DFT results

Crystal, Symmetry, System, Method, Electronic density of states near the Fermi level (within about 0.2 eV) [states/eV per atom]
Li5Al4, P-3m1, "(10-10) surface, 15.4 Å film", GGA-PBE, 0.268